DFT results

We ran r²SCAN on Hf2 Ru1 V3 in P6₃/mmc, #194 and found that its reflectance (λ = 450 nm) is 57 %, its reflectance (λ = 550 nm) is 59 %, its reflectance (λ = 633 nm) is 63 % and its reflectance (λ = 650 nm) is 64 %.
We ran r²SCAN on Au4 Bi1 Pd3 in Immm, #71 and found that its reflectance (λ = 450 nm) is 52 %, its reflectance (λ = 550 nm) is 55 %, its reflectance (λ = 633 nm) is 60 % and its reflectance (λ = 650 nm) is 61 %.
We ran r²SCAN on Ir3 Zr1 in P6₃/mmc, #194 and found that its reflectance (λ = 450 nm) is 54 %, its reflectance (λ = 550 nm) is 54 %, its reflectance (λ = 633 nm) is 55 % and its reflectance (λ = 650 nm) is 54 %.
When Bi1 Nb1 Se1 in C2/m, #12 is calculated with r²SCAN, the reflectance (λ = 450 nm) is 48 %, the reflectance (λ = 550 nm) is 47 %, the reflectance (λ = 633 nm) is 46 % and the reflectance (λ = 650 nm) is 46 %.
We ran r²SCAN on LaPd2Si in Pnma and found that its reflectance (λ = 450 nm) is 44 %, its reflectance (λ = 550 nm) is 50 %, its reflectance (λ = 633 nm) is 53 % and its reflectance (λ = 650 nm) is 54 %.
When Al1 Ir2 La2 in C2/c, #15 is calculated with r²SCAN, the reflectance (λ = 450 nm) is 48 %, the reflectance (λ = 550 nm) is 47 %, the reflectance (λ = 633 nm) is 51 % and the reflectance (λ = 650 nm) is 53 %.
When Ca1 Ni4 Zn1 in P6̄m2, #187 is calculated with r²SCAN, the reflectance (λ = 450 nm) is 54 %, the reflectance (λ = 550 nm) is 61 %, the reflectance (λ = 633 nm) is 65 % and the reflectance (λ = 650 nm) is 65 %.
We ran r²SCAN on Bi4 Pd3 Pt1 in Cm, #8 and found that its reflectance (λ = 450 nm) is 61 %, its reflectance (λ = 550 nm) is 64 %, its reflectance (λ = 633 nm) is 65 % and its reflectance (λ = 650 nm) is 64 %.
When Zr9Mo4B in P63/mmc is calculated with r²SCAN, the reflectance (λ = 450 nm) is 59 %, the reflectance (λ = 550 nm) is 59 %, the reflectance (λ = 633 nm) is 59 % and the reflectance (λ = 650 nm) is 59 %.
When LaSc5Ru6 in Immm is calculated with r²SCAN, the reflectance (λ = 450 nm) is 42 %, the reflectance (λ = 550 nm) is 47 %, the reflectance (λ = 633 nm) is 47 % and the reflectance (λ = 650 nm) is 47 %.
When In1 La2 Pt3 Sn4 in P4̄m2, #115 is calculated with r²SCAN, the reflectance (λ = 450 nm) is 50 %, the reflectance (λ = 550 nm) is 53 %, the reflectance (λ = 633 nm) is 49 % and the reflectance (λ = 650 nm) is 49 %.
We ran r²SCAN on O10 Pa4 Sr1 in I4/mmm, #139 and found that its reflectance (λ = 450 nm) is 14 %, its reflectance (λ = 550 nm) is 10 %, its reflectance (λ = 633 nm) is 10 % and its reflectance (λ = 650 nm) is 9 %.
We ran r²SCAN on TaAgAu2 in R3m and found that its reflectance (λ = 450 nm) is 55 %, its reflectance (λ = 550 nm) is 69 %, its reflectance (λ = 633 nm) is 73 % and its reflectance (λ = 650 nm) is 74 %.
We ran r2SCAN+rVV10 on Au1 Ba2 Cu1 N1 in P4/mmm, #123 and found that its reflectance (λ = 450 nm) is 18 %, its reflectance (λ = 550 nm) is 26 %, its reflectance (λ = 633 nm) is 36 % and its reflectance (λ = 650 nm) is 37 %.
When YZr2Ga9 in P4/mmm is calculated with r²SCAN, the reflectance (λ = 450 nm) is 64 %, the reflectance (λ = 550 nm) is 61 %, the reflectance (λ = 633 nm) is 59 % and the reflectance (λ = 650 nm) is 59 %.
We ran r²SCAN on La2AgAu in Pmc21 and found that its reflectance (λ = 450 nm) is 42 %, its reflectance (λ = 550 nm) is 57 %, its reflectance (λ = 633 nm) is 62 % and its reflectance (λ = 650 nm) is 62 %.